{"compound": "Sc₂BC₂", "space_group": "I4/mmm, #139", "system": "neutral carbon monovacancy (VC), 25-atom cell, from the pure elements", "method": "DFT-r2SCAN", "energy of formation [eV]": 2.20}
{"compound": "zinc-blende AlP", "space_group": "F-43m", "system": "(110) surface, 9.7 Å film", "method": "HSEsol", "computed E_g [eV]": 1.67, "lab value": "bulk AlP (zincblende, F-43m): band gap = 2.45 eV (298 K, indirect)"}
{"compound": "ordered AuZn₀.₇₅Cd₀.₂₅", "space_group": "R3̄m, #166", "method": "DFT-PBEsol", "volume [Å³/atom]": 16.3}
{"compound": "TiSiN2O", "space_group": "Cc", "system": "neutral Ti vacancy, 40-atom cell, from the pure elements", "method": "DFT-r2SCAN", "remark": "doubtful", "energy of formation [eV]": 13.27}
{"compound": "Ga3NP2", "space_group": "P3m1", "system": "As substituting for N, 1 in 4", "method": "HSE06+D3(BJ)", "computed occupied-unoccupied gap [eV]": 0.151}
{"compound": "(112̄0) ordered Cd₀.₅Hg₀.₅S₀.₅Se₀.₅ surface", "space_group": "R3m, #160", "system": "8.5 Å film", "method": "HSE03", "conduction band minimum below the vacuum level [eV]": 4.39}
{"compound": "ordered WS₁.₅Te₀.₅", "space_group": "Pmn2₁, #31", "system": "isolated sheet, 2 layers", "method": "PBE+D3(BJ)", "remark": "doubtful", "conduction band minimum below the vacuum level [eV]": 5.07}
{"compound": "(100) tetragonal hafnium(IV) oxide surface", "system": "3.6 Å film", "method": "revPBE", "ionization potential (IP) [eV]": 5.96}
{"compound": "β-trisilicon tetranitride", "system": "selenium incorporated on the nitrogen sublattice (SeN) (site 2 of 2), 1 in 16", "method": "DFT-PBE", "a-axis lattice constant [Å]": 7.821, "unit cell dimension c [Å]": 2.960, "average distance from the dopant site to its 3 nearest neighbors [Å]": 2.301, "volume change per atom [%]": 5.462}
{"compound": "AuPdZn2", "space_group": "Fm-3m", "method": "DFT-PBE", "volume [Å³/atom]": 15.3}
{"compound": "Ge2SSe", "system": "neutral Se-on-Ge antisite (next to 2 S and 1 Se) in a sheet, 32-atom cell", "method": "DFT-PBE", "remark": "doubtful", "ionization potential (IP) [eV]": 4.25}
{"compound": "(010) TiPdSi₂ surface", "space_group": "Pmn2₁, #31", "system": "11.8 Å film", "method": "DFT-PBEsol", "D(E) averaged from about 0.2 eV below to about 0.2 eV above E_F [states/eV per atom]": 0.613}